First-principles data

compound; symmetry; system; theory; result
Fe3NiP4; Pm; uniaxial strain ε = +3% along [100]; PET-OMAD-S (machine-learned potential); "energy relative to the unstrained structure 8.943 meV atom⁻¹; axial stress under uniaxial loading (tensile positive) 8.264 GPa"
ordered Ga0.5Al0.5N; Pmc21; -; DFT (PBEsol); V/N 10.9 A^3/atom